Simulation summary

crystal & system & functional & remark & result \\
\hline
gaseous MgCp(SH) & name: (cyclopentadienyl)(sulfanyl)magnesium & G0W0@ωB97X-D3(BJ)//ωB97X-D3(BJ) & not checked against measurements & ionisation energy of occupied level 8, counted from the highest, degenerate levels grouped 14.1 eV; ionisation energy of occupied level 9, counted from the highest, degenerate levels grouped 17.8 eV; ionisation energy of occupied level 10, counted from the highest, degenerate levels grouped 18.3 eV; ionisation energy of occupied level 11, counted from the highest, degenerate levels grouped 21.1 eV; ionisation energy of occupied level 12, counted from the highest, degenerate levels grouped 22.8 eV; ionisation energy of occupied level 13, counted from the highest, degenerate levels grouped 27.3 eV \\
gaseous Al(iBu)3 & name: triisobutylaluminium (TIBA) & G0W0@ωB97X-D3(BJ)//ωB97X-D3(BJ) & not checked against measurements & ionisation energy of occupied level 8, counted from the highest, degenerate levels grouped 14.2 eV; ionisation energy of occupied level 9, counted from the highest, degenerate levels grouped 14.8 eV; ionisation energy of occupied level 10, counted from the highest, degenerate levels grouped 15.1 eV; ionisation energy of occupied level 11, counted from the highest, degenerate levels grouped 15.7 eV; ionisation energy of occupied level 12, counted from the highest, degenerate levels grouped 18.5 eV; ionisation energy of occupied level 13, counted from the highest, degenerate levels grouped 21.4 eV \\
gaseous SbEtCl2 & name: dichloro(ethyl)antimony & G0W0@ωB97X-D3(BJ)//ωB97X-D3(BJ) & not checked against measurements & ionisation energy of occupied level 8, counted from the highest, degenerate levels grouped 13.7 eV; ionisation energy of occupied level 9, counted from the highest, degenerate levels grouped 14.9 eV; ionisation energy of occupied level 10, counted from the highest, degenerate levels grouped 15.9 eV; ionisation energy of occupied level 11, counted from the highest, degenerate levels grouped 17.7 eV; ionisation energy of occupied level 12, counted from the highest, degenerate levels grouped 20.9 eV; ionisation energy of occupied level 13, counted from the highest, degenerate levels grouped 24.4 eV \\
gaseous GaHMeCl & name: chlorohydrido(methyl)gallium & G0W0@ωB97X-D3(BJ)//ωB97X-D3(BJ) & not checked against measurements & ionisation energy of occupied level 8, counted from the highest, degenerate levels grouped 24.3 eV; ionisation energy of occupied level 9, counted from the highest, degenerate levels grouped 26.9 eV; ionisation energy of occupied level 10, counted from the highest, degenerate levels grouped 26.9 eV \\
gaseous InCl(AsH3) & name: (arsine)chloroindium & G0W0@ωB97X-D3(BJ)//ωB97X-D3(BJ) & not checked against measurements & ionisation energy of occupied level 8, counted from the highest, degenerate levels grouped 20.9 eV; ionisation energy of occupied level 9, counted from the highest, degenerate levels grouped 23.2 eV; ionisation energy of occupied level 10, counted from the highest, degenerate levels grouped 24.3 eV; ionisation energy of occupied level 11, counted from the highest, degenerate levels grouped 24.6 eV \\
gaseous Te(NEt2)(OH) & name: (diethylamido)(hydroxo)tellurium & G0W0@ωB97X-D3(BJ)//ωB97X-D3(BJ) & not checked against measurements & ionisation energy of occupied level 8, counted from the highest, degenerate levels grouped 13.2 eV; ionisation energy of occupied level 9, counted from the highest, degenerate levels grouped 13.5 eV; ionisation energy of occupied level 10, counted from the highest, degenerate levels grouped 13.8 eV; ionisation energy of occupied level 11, counted from the highest, degenerate levels grouped 14.3 eV; ionisation energy of occupied level 12, counted from the highest, degenerate levels grouped 15.4 eV; ionisation energy of occupied level 13, counted from the highest, degenerate levels grouped 15.5 eV \\
gaseous AlH(NMe2)2 & name: bis(dimethylamido)hydridoaluminium & G0W0@ωB97X-D3(BJ)//ωB97X-D3(BJ) & not checked against measurements & ionisation energy of occupied level 8, counted from the highest, degenerate levels grouped 13.8 eV; ionisation energy of occupied level 9, counted from the highest, degenerate levels grouped 14.9 eV; ionisation energy of occupied level 10, counted from the highest, degenerate levels grouped 15.2 eV; ionisation energy of occupied level 11, counted from the highest, degenerate levels grouped 15.4 eV; ionisation energy of occupied level 12, counted from the highest, degenerate levels grouped 15.7 eV; ionisation energy of occupied level 13, counted from the highest, degenerate levels grouped 16.5 eV \\
gaseous AlCl(AsH3) & name: (arsine)chloroaluminium & G0W0@ωB97X-D3(BJ)//ωB97X-D3(BJ) & not checked against measurements & ionisation energy of occupied level 8, counted from the highest, degenerate levels grouped 24.2 eV \\